{"compound": "amorphous In-Zn mixed oxide with a molar In-to-Zn ratio of 1:2", "system": "O atom (bonded to 2 In and 2 Zn; 3.96 Å from the defect) at an O vacancy with two H 4.1 and 4.2 Å away (charge 0; as two H on metals; the missing O was bonded to 4 In; the metals nearest to the vacant site are In at 2.3 Å, In at 2.6 Å, In at 2.6 Å, In at 2.8 Å and Zn at 3.0 Å)", "method": "r2SCAN meta-GGA", "remark": "not checked against measurements; a learned potential made the glass; with the core hole its sign may differ", "initial-state O 1s core-level binding energy shift relative to the O average in the defect-free film [eV]": 0.21, "ΔEB(O 1s, initial state) with respect to the same site in the defect-free cell [eV]": 0.09}
{"compound": "amorphous In-Zn mixed oxide with a molar In-to-Zn ratio of 5:1", "system": "O atom (bonded to 4 In; 3.90 Å from the defect) at an O vacancy (charge +2; the missing O was bonded to 3 In; nearest metals In at 2.1 Å, In at 2.1 Å, In at 2.7 Å, Zn at 3.0 Å and In at 3.8 Å)", "method": "r2SCAN meta-GGA", "remark": "not checked against measurements; a learned potential made the glass; without the cell's charged background, about 0.2 eV higher per unit of positive charge; with the core hole its sign may differ", "initial-state O 1s core-level binding energy shift relative to the O average in the defect-free film [eV]": -0.07, "ΔEB(O 1s, initial state) with respect to the same site in the defect-free cell [eV]": -0.06}
{"compound": "amorphous In-Ga-Zn-O (In:Ga:Zn = 4:1:1)", "system": "O atom (bonded to 3 In; to 3 In and 1 Zn without the defect; 2.70 Å from the defect) at interstitial H (charge -1; as H on metal; nearest metals Zn at 1.6 Å, In at 2.4 Å, Ga at 2.9 Å, In at 3.0 Å and In at 3.0 Å)", "method": "r2SCAN meta-GGA", "remark": "not checked against measurements; a learned potential made the glass; usually not the lowest form at this charge; without the cell's charged background, about 0.2 eV higher per unit of positive charge; with the core hole its sign may differ", "initial-state O 1s core-level binding energy shift relative to the O average in the defect-free film [eV]": -0.53, "ΔEB(O 1s, initial state) with respect to the same site in the defect-free cell [eV]": -0.36}
{"compound": "amorphous In-Ga-Zn oxide (In:Ga:Zn = 2:1:2)", "system": "O atom (bonded to 1 In and 3 Zn; 3.83 Å from the defect) at an O vacancy (charge +2; the missing O was bonded to 2 In, 1 Ga and 1 Zn; nearest metals Zn at 2.0 Å, Ga at 2.5 Å, In at 2.6 Å, In at 2.7 Å and Ga at 2.8 Å)", "method": "r2SCAN meta-GGA", "remark": "not checked against measurements; a learned potential made the glass; without the cell's charged background, about 0.2 eV higher per unit of positive charge; with the core hole its sign may differ", "initial-state O 1s core-level binding energy shift relative to the O average in the defect-free film [eV]": -0.13, "ΔEB(O 1s, initial state) with respect to the same site in the defect-free cell [eV]": 0.14}